Formula	Symmetry	Method	N(E) within ~0.2 eV of E$_{F}$ [states/eV per atom]	Fermi-surface average of v$_{F}$ [10⁵ m/s]
cubic TiMo	Pm-3m	r2SCAN meta-GGA	1.728	4.232